Calculated properties

crystal & space group & system & method & surface energy [J/m^2] \\
\hline
rhodium sesquisulfide & Pbcn & (100) surface, top layer S, then Rh & r²SCAN & 0.83 \\
LaTiSbO6 & P-31c & (10-12) surface, top layer 2 O, then 2 O and TiSb & r²SCAN & 0.95 \\
L10 PdZn & P4/mmm & (001) surface, ending in half a plane of Zn over Pd & r²SCAN & 1.68 \\
CsTmCdTe3 & Cmcm & (011) surface, ending in Cd over Te & r2SCAN+rVV10 & 0.42 \\
CoSO4 & Pnma & (110) surface, ending in O over O & r2SCAN+U & 0.59 \\
Ba2ZnGe2OS6 & P-421m & (100) surface, top layer S, then Ba & r²SCAN & 0.56 \\
strontium phosphide (SrP3) & C2/m & (100) surface, top layer P, then 2 P & r²SCAN & 0.71 \\
erbium vanadate & I41/amd & (100) surface, top layer O, then ErVO2 & r²SCAN & 0.67 \\
lanthanum monobismuthide & Fm-3m & (100) surface, top layer LaBi, then LaBi & r2SCAN+rVV10 & 0.64 \\
intermetallic GdZnSn2 & P4/nmm & (112) surface, top layer Sn, then Gd2Zn2Sn2 & r²SCAN & 0.81 \\
intermetallic YMg5Rh & Cmcm & (010) surface, top layer a half-occupied layer of Mg, then 2 Mg and Y & r²SCAN & 0.93 \\
antiferroelectric sodium cyanide & Pmmn & (111) surface, top layer C, then Na & r²SCAN & 0.23 \\
Y6RuO12 & R-3 & (10-11) surface, ending in O over YO & r²SCAN & 1.39 \\
Cs2NaYCl6 & Fm-3m & (111) surface, ending in half a plane of Na over CsCl3 & r2SCAN+rVV10 & 0.32 \\
cobalt germanide (Co8Ge) & I4/mmm & (100) surface, top layer a half-occupied layer of Co2Ge, then Co & r²SCAN & 2.24 \\
Ba3P3N7 & P2/c & (001) surface, top layer Ba, then PN & r²SCAN & 1.08 \\